formula	space group	theory	remark	result
MoH5C9O3F3	P1	r²SCAN+rVV10 shifted to the HSE06 gap	-	index of refraction at 49° to the b-axis for a wavelength of 589 nm 1.80; refractive index at 589 nm at 32° to the c axis 1.92; principal refractive index at 589 nm (33° from a) 1.99
orthorhombic YPdScSe3	Cmcm	r2SCAN meta-GGA	-	calculated minimum direct band gap 0.35 eV
orthorhombic NiRhAl2	Pmma	r2SCAN meta-GGA	-	real part of the dielectric function at 633 nm -4.4; ε″(633 nm) 11
tetragonal Cs2PuBr2Cl4	I4/mmm	HSE06 hybrid DFT	-	calculated minimum direct band gap 2.85 eV
orthorhombic K2Se5	P2_12_12_1	r²SCAN+rVV10	-	compression modulus 18 GPa
tetragonal BaMg2AuGa	I4mm	r2SCAN meta-GGA	-	N_5d(EF) of Ba in states/(eV·Ba atom) 1.17; N_5d(EF) of Au in states/(eV·Au atom) 0.072; N_4s(EF) of Ga in states/(eV·Ga atom) 0.046; N_4p(EF) of Ga in states/(eV·Ga atom) 1.33
Pb3GeBr8	R-3m	r²SCAN+rVV10	-	ΔEf -0.88 eV atom⁻¹
monoclinic RbCuRuCl6	C2	r²SCAN+rVV10	-	effective mass of holes at 2° to the a-axis 3.7 m0; b-axis hole effective mass 12 m0; mh* (2° from c*) 41 m0
cubic RaPa2N4	Fd-3m	r2SCAN meta-GGA	-	band gap Eg neglecting spin-orbit coupling (r2SCAN) 2.62 eV
rhombohedral CdBr2	R-3m	r²SCAN+rVV10	-	elastic constant C11 52.9 GPa; elastic constant C12 20.2 GPa; elastic constant C13 10.4 GPa; elastic constant C33 23.9 GPa; elastic constant C44 6.3 GPa; elastic constant C14 -1.7 GPa
trigonal TlPmGeCl6	P-31c	r²SCAN+rVV10	4f levels left out	calculated minimum direct band gap 4.07 eV; bandgap calculated with spin–orbit coupling (SOC) 3.66 eV; calculated minimum vertical band gap in the presence of SOC 3.71 eV
triclinic ZnGaAlTe2Se2	P1	r²SCAN+rVV10	-	elastic constant C11 59.2 GPa; elastic constant C12 28.9 GPa; elastic constant C13 33.4 GPa; elastic constant C22 60.9 GPa; elastic constant C23 32.3 GPa; elastic constant C33 65.5 GPa
trigonal Cs3Tl2AgBr9	P-3m1	r²SCAN+rVV10	-	ΔEf -1.25 eV atom⁻¹
cubic Ba2RhPaO6	Fm-3m	r2SCAN meta-GGA	-	Vzz(Ba) 0.00 ×10²¹ V/m²; Vzz(Rh) 0.00 ×10²¹ V/m²; Vzz(Pa) 0.00 ×10²¹ V/m²; Vzz(O) 5.72 ×10²¹ V/m²; ηQ(O) 0.00; size of the O NMR quadrupolar coupling CQ 3.54 MHz
trigonal Y3AsP2	P-3m1	r2SCAN meta-GGA	-	avg. Bader vol. (Y) 15.2 Å3; avg. Bader vol. (As) 32.9 Å3; avg. Bader vol. (P) 31.3 Å3
cubic Hf3ZrN3	I-43m	r2SCAN meta-GGA	-	number of electrons per f.u. not assigned to any atom 0.03